Simulation summary

Zn₂Sb₃I [No. 15] by a calculation of effective masses (r²SCAN on HSE06's structure, without spin-orbit coupling) -> average hole effective mass 0.70 m_e, electron density-of-states effective mass 0.44 m_e, lightest principal electron mass 0.18 m_e, largest principal value of the conduction-band effective mass tensor 0.52 m_e, vertical energy gap from the conduction band edge to the next band up 0.75 eV, hole density-of-states effective mass 1.16 m_e
calcia by a calculation of effective masses (r²SCAN on HSE06's structure, without spin-orbit coupling) -> average hole effective mass 1.42 m_e, electron density-of-states effective mass 1.34 m_e, lightest principal electron mass 0.57 m_e, largest principal value of the conduction-band effective mass tensor 0.57 m_e, vertical energy gap from the conduction band edge to the next band up 4.61 eV, hole density-of-states effective mass 3.45 m_e [observed: CaO (phase not stated): electron mass = 0.68 m_e (700 to 800 K, polaron, Hall mobility)]
SrZn2P2 [P-3m1] by r²SCAN+rVV10, without spin-orbit coupling, averaged at 300 K -> average hole effective mass 0.36 m_e
SnAgCs₂Cl₅ [No. 46] by r²SCAN, averaged at 300 K -> average hole effective mass 0.77 m_e